Task: estimate the r²SCAN result for Mg$_3$Ga$_3$Si$_2$TaO$_{14}$ (space group #150) (remark: without LO-TO splitting).
Answer: highest zone-center phonon 1021 cm⁻¹